Ba2SrGe6 in Immm, Ta substituting for Sr, 1 in 4; DFT (r2SCAN); average DOS within approximately ±0.4 eV of the Fermi level: 0.254 states/eV per atom
orthorhombic MgCu₂SiS₂Te₂ in Fmm2; MACE-MPA-0 (machine-learned potential); Debye temperature derived from elastic moduli: 239.0 K